First-principles data

## Mg2CdHgZn2Te6 (P2), (001) biaxial strain, ε = +1.2%
HSE06 results
theoretical band gap: 1.06 eV

## Pt2AuCu2 (C2/m)
PBEsol results
formation energy: -0.05 eV/atom

## C6N6O3 (P6_3/m), under 1 GPa pressure
r2SCAN+D3(BJ) results
change in volume: -6.379 %

## 1T-TiS2 (P-3m1)
rVV10 results
density of states within about 0.4 eV of the Fermi level: 0.253 states/eV per atom
highest zone-centre vibration of the computed cell: 348.3 cm⁻¹

## chalcopyrite ZnSiN2, under 2.5 GPa pressure
CAM-B3LYP results
theoretical band gap: 7.87 eV

## gamma-TiAl (P4/mmm), ε = -3% along [001], all other strain components zero
PBEsol results
theoretical band gap: 0.00 eV
measured: unstrained TiAl (phase not stated): band gap 0 eV (metallic, no gap)

## NbZn2Mg (P4/mmm)
MS2 results
density of states within about 0.2 eV of the Fermi level: 0.457 states/eV per atom
mean Fermi velocity: 4.400 10⁵ m/s

## Mg4RhAg (P4/mmm)
PET-OMAD-S (machine-learned potential) results
formation energy: -0.26 eV/atom

## ordered Zr0.75Ti0.25Te2 (R-3m)
r2SCAN results
theoretical band gap: 0.00 eV

## SnGeBi2S5 (R3m)
r2SCAN+rVV10 results
density of states within about 0.2 eV of the Fermi level: 0.099 states/eV per atom

## Mg4STe3 (P3m1)
MS1 results
volume: 31.1 Å³/atom

## Cs2TlVSe4 (I-42m), ε = -2.25% along [110], all other strain components zero
HSE06 results
theoretical band gap: 2.57 eV

## ordered Sr0.5Ca0.5GeSe2 (P2/m)
r2SCAN results
lowest optical phonon at the zone centre (negative if imaginary): -54.73 cm⁻¹
mean electronic relative permittivity: 9.256
long-wavelength refractive index (mean over directions): 3.042

## Sc6SiGeC2 (Fm-3m), +1.6% biaxial strain in the (001) plane
HSE03 results
density of states within about 0.2 eV of the Fermi level: 0.428 states/eV per atom
energy relative to the unstrained cell: 7.813 meV/atom
mean in-plane stress, positive in tension: 4.335 GPa

## KRbLaYTe4 (P2/m)
HSE06 results
volume: 38.6 Å³/atom

## HfPt2S3Se3 (P3m1)
rVV10 results
shear modulus (Hill average): 30.46 GPa
Young's modulus (Hill average): 75.09 GPa
elastic constant C11: 152.3 GPa
elastic constant C12: 40.88 GPa
elastic constant C13: 22.79 GPa

## Pt3Au2 (P-3m1), (11-20) biaxial strain, ε = +1%
EAM (force field) results
lowest optical phonon at the zone centre (negative if imaginary): 37.00 cm⁻¹

## YInO3 (Pnma)
HSE06 results
hole mass (harmonic mean over directions): 1.080 m_e

## ordered Cd0.5Zn0.5S (P-4m2), +0.8% [001] uniaxial strain
HSE06 results
theoretical band gap: 2.35 eV

## TiTa2Si2C5 (P3m1)
LDA results
volume: 12.0 Å³/atom

## W3Mo3Pt2 (P-4m2)
LDA (VWN) results
density of states within about 0.2 eV of the Fermi level: 0.819 states/eV per atom

## SrCo2In2 (I4/mmm)
PET-OMat-S (machine-learned potential) results
shear modulus (Hill average): 30.14 GPa
Young's modulus (Hill average): 77.47 GPa
elastic constant C11: 102.6 GPa
elastic constant C12: 33.41 GPa
elastic constant C13: 37.97 GPa
elastic constant C33: 118.9 GPa

## CaTaVO6 (Cm)
HSE06 results
formation energy: -2.89 eV/atom

## AlB3P2As2 (P3m1), -2% biaxial strain in the (0001) plane
HSE06 results
theoretical band gap: 0.00 eV

## ordered MnS0.75Te0.25 (Cm)
r2SCAN results
remark: not the ground state
formation energy: -0.90 eV/atom

## Ba2TaO4 (I4/mmm), at 4 GPa
r2SCAN results
density of states within about 0.2 eV of the Fermi level: 0.290 states/eV per atom

## Mn2CoSn (F-43m), +1.2% [111] uniaxial strain
HSE03 results
theoretical band gap: 0.00 eV

## TaW4 (R-3m), (11-20) biaxial strain, ε = -1%
PBEsol results
density of states within about 0.2 eV of the Fermi level: 0.386 states/eV per atom
energy relative to the unstrained cell: 4.747 meV/atom
mean in-plane stress, positive in tension: -5.060 GPa

## Zr4CuZn (P4/mmm)
r2SCAN results
density: 6.891 g/cm³
mean distance to the nearest neighbour: 2.884 Å
lattice constant a: 3.251 Å
lattice constant c: 11.26 Å
mean distance from the Zr site to its 12 nearest neighbours: 3.093 Å

## Se2S (C2), +2.4% biaxial strain in the (010) plane
PBEsol on HSE06 bands with spin–orbit coupling results
remark: doubtful
electron mobility at 300 K (mean over directions): 132.7 cm²/(V s)
electron mobility at 300 K (in the strained plane, on average): 158.6 cm²/(V s)
electron mobility at 300 K (normal to the strained plane): 80.81 cm²/(V s)
hole mobility at 300 K (mean over directions): 30.43 cm²/(V s)
hole mobility at 300 K (in the strained plane, on average): 34.68 cm²/(V s)
hole mobility at 300 K (normal to the strained plane): 21.92 cm²/(V s)

## Cd2HgS2Te (P3m1)
BEEF-vdW results
formation energy: -0.38 eV/atom

## AgGaSnO4 (I-4)
PBEsol results
formation energy: -1.22 eV/atom